Calculated properties

amorphous InGaZnO4, O atom (bonded to 2 In and 1 Ga; 3.03 Å from the defect) at interstitial H (charge +1; as a hydroxyl; nearest metals Ga at 2.3 Å, In at 2.6 Å, Ga at 2.6 Å, Zn at 2.7 Å and Ga at 2.9 Å) by LAK on r2SCAN geometries (remark: such values missed their lab check; a learned potential made the glass) -> C_Q (e²qQ/h) of ¹⁷O 4.02 MHz